Calculated properties

magnesium vanadium sulfide MgV4S8 (F-43m, no. 216)
functional: DFT-LDA
reflectance at 58.4 nm by TDDFT: 17.0 %
reflectance at 30.4 nm by TDDFT: 0.09 %
depth of absorption at 58.4 nm by TDDFT: 12.0 nm
depth of absorption at 30.4 nm by TDDFT: 67.2 nm